{"compound": "BP (F-43m) with Ge on 3.12% of the B sites (1.3×10²¹ cm⁻³)", "system": "periodic array of neutral dopants, at the undoped r2SCAN lattice", "method": "DFT-r2SCAN", "remark": "not checked against measurements", "average relative lattice constant change expected on relaxing the supercell [%]": 0.606, "linear lattice strain per unit dopant concentration [Å3]": 4.53, "calculated change in Eg due only to the lattice strain from the dopants [eV]": 0.025}
{"compound": "bulk InP (F-43m) in which 3.12% of the indium sites are occupied by mercury (impurity density 6.1×10²⁰ cm⁻³)", "system": "periodically arranged neutral dopants, cell fixed to the undoped r2SCAN+rVV10 one", "method": "DFT-r2SCAN", "remark": "not checked against measurements", "average relative lattice constant change expected on relaxing the supercell [%]": -0.028, "linear lattice strain per unit dopant concentration [Å3]": -0.46, "calculated change in Eg due only to the lattice strain from the dopants [eV]": 0.005}